With r2SCAN meta-GGA, we obtain for TiAl2Si [I4/mmm] a mean atomic volume of 14.8 Å³/atom.